r2SCAN+rVV10 gives a V_O–2H complex near the a-HfO2/monolayer WS2 interface (in the amorphous HfO2, 1.1 Å away from interface 1) (remark: one site in one model; one charge is only metastable; the same calculation in HSE06 missed its lab check) a +2/+1 transition energy above the valence-band top of single-layer WS2 of 3.19 eV and a +2/0 transition energy above the valence-band top of single-layer WS2 of 2.08 eV.